DFT results

* cyclo[CCHCHCHCH] adsorbed on Si-terminated C54-TiSi2(111) precovered with 8.8 Si per nm², 1.36 nm² cell: rev-vdW-DF2 shortest bond from adsorbate C to surface Si 1.89 Å, longest C-C bond length within the adsorbate 1.48 Å, C-H bond length within the adsorbate 1.09 Å
* adsorbed cyclo-CCHCHCHCH on the Si-terminated (210) surface of TiSi (indexed with b < c < a): rev-vdW-DF2 shortest bond from adsorbate C to surface Si 1.85 Å, shortest bond from adsorbate C to surface Ti 2.28 Å, longest C-C bond length within the adsorbate 1.44 Å, longest C-H bond length within the adsorbate 1.11 Å
* CH₃CHCH₃ on Ni/Si-terminated NiSi(111): rev-vdW-DF2 shortest bond from adsorbate C to surface Si 1.93 Å, C-C bond length within the adsorbate 1.53 Å
* CCCCC adsorbed on the (111) facet of NiSi₂ with Si as the terminating layer: rev-vdW-DF2 shortest bond from adsorbate C to surface Si 1.80 Å, shortest bond from adsorbate C to surface Ni 2.24 Å, longest C-C bond length within the adsorbate 1.37 Å
* CO adsorbed on Co/Si-terminated CoSi(100) precovered with 13.7 Si per nm², 1.17 nm² cell: rev-vdW-DF2 (remark: an adsorbed state may be short-lived) shortest bond from adsorbate C to surface Si 1.96 Å, C-O bond length within the adsorbate 1.19 Å
* cyclo[CCCCHCHCH]* on Si-terminated tetragonal WSi₂(112): rev-vdW-DF2 shortest bond from adsorbate C to surface Si 1.88 Å, longest C-C bond length within the adsorbate 1.41 Å, C-H bond length within the adsorbate 1.09 Å
* CH/δ-Ni₂Si(100) (Ni-terminated, axes b < a < c): rev-vdW-DF2 shortest bond from adsorbate C to surface Si 1.89 Å, shortest bond from adsorbate C to surface Ni 1.95 Å, C-H bond length within the adsorbate 1.10 Å
* cyclo[CH2CHCHCHCHCH] adsorbed on Si-terminated tetragonal MoSi2(112): rev-vdW-DF2 shortest bond from adsorbate C to surface Si 1.96 Å, longest C-C bond length within the adsorbate 1.54 Å
* CH₂C(C)CH adsorbate on Ru/Si-terminated RuSi(110) in the CsCl structure: rev-vdW-DF2 shortest bond from adsorbate C to surface Si 1.82 Å, shortest bond from adsorbate C to surface Ru 2.07 Å, longest C-C bond length within the adsorbate 1.47 Å, longest C-H bond length within the adsorbate 1.10 Å
* CH3CH2CH2CH2 adsorbed on Si-terminated ZrSi2(021) (axes c < a < b): rev-vdW-DF2 shortest bond from adsorbate C to surface Si 1.94 Å, shortest bond from adsorbate C to surface Zr 2.82 Å, shortest bond from adsorbate H to surface Zr 2.23 Å, longest C-C bond length within the adsorbate 1.54 Å
* CH₂OH adsorbed on the (111) facet of CoSi₂ with Si as the terminating layer: rev-vdW-DF2 shortest bond from adsorbate C to surface Si 1.96 Å, longest C-H bond length within the adsorbate 1.11 Å, C-O bond length within the adsorbate 1.41 Å, O-H bond length within the adsorbate 0.98 Å
* CH3C(CH)CH3 adsorbed on Si-terminated TaSi2(10-12): rev-vdW-DF2 shortest bond from adsorbate C to surface Si 1.87 Å, shortest bond from adsorbate C to surface Ta 2.47 Å, longest C-C bond length within the adsorbate 1.50 Å